Computed values

compound, space group, case, theory, remark, result
TiPtNiZn, I-4m2, -2.25% uniaxial strain along [100], SevenNet-0 (machine-learned potential), -, lowest zone-centre optic mode frequency (negative when imaginary) 83.39 1/cm
barium disulfide, #71, -, N12, -, lowest zone-centre optic mode frequency (negative when imaginary) 97.76 1/cm
BaCaGeBi, Pmmm, -, DFT-PBEsol, -, lowest zone-centre optic mode frequency (negative when imaginary) 28.90 1/cm
ZrTiNb₂Si₂, #99, -, hybrid DFT (HSE06), -, lowest zone-centre optic mode frequency (negative when imaginary) 141.1 1/cm
AgGaSiSe₄, #82, -, DFT (r2SCAN), -, lowest zone-centre optic mode frequency (negative when imaginary) 49.04 1/cm; mean clamped-ion dielectric constant 6.799; long-wavelength index of refraction (isotropic average) 2.607; Δn (n_e − n_o) -0.010
rock salt cadmium oxide, -, +1.6% isotropic strain within the (001) plane, DFT-PBEsol, -, lowest zone-centre optic mode frequency (negative when imaginary) 214.1 1/cm
BaMn₂BiAs, #107, -, SevenNet-0 (machine-learned potential), not the ground state, lowest zone-centre optic mode frequency (negative when imaginary) 51.59 1/cm
Sr₂Au, #58, -1.2% isotropic strain within the (010) plane, DFT-PBEsol, -, lowest zone-centre optic mode frequency (negative when imaginary) 38.84 1/cm
V₃SnC₂, #194, -, hybrid DFT (HSE06), -, lowest zone-centre optic mode frequency (negative when imaginary) 47.53 1/cm
Ta₃AlC₂ MAX phase, -, "ε = +1.5% along [0001], all other strain components zero", PET-OMAD-S (machine-learned potential), -, lowest zone-centre optic mode frequency (negative when imaginary) 45.03 1/cm
CaSn₂Se₃, #71, "+2.25% shear, axes [001] and [010]", DFT (r2SCAN), doubtful: the cell may not be fully relaxed, lowest zone-centre optic mode frequency (negative when imaginary) -34.39 1/cm; mean clamped-ion dielectric constant 15.80
SnGeBi₂Te₅, #160, [11̄00] axis strained uniaxially by +2.4%, rVV10, -, lowest zone-centre optic mode frequency (negative when imaginary) 21.45 1/cm
CsBeAs, #12, -, PET-MAD-S 1.6 (machine-learned potential), -, lowest zone-centre optic mode frequency (negative when imaginary) 33.60 1/cm
BAl₂N₃, #9, -1% isotropic strain within the (100) plane, DFT-PBEsol, -, lowest zone-centre optic mode frequency (negative when imaginary) 242.7 1/cm; mean clamped-ion dielectric constant 4.856; long-wavelength index of refraction (isotropic average) 2.204
Ca₄N₂ClI, #187, [112̄0] axis strained uniaxially by -2%, DFT (r2SCAN), -, lowest zone-centre optic mode frequency (negative when imaginary) 63.54 1/cm
Sc₂HfZn, #123, -, DFT-PBEsol, -, lowest zone-centre optic mode frequency (negative when imaginary) 108.7 1/cm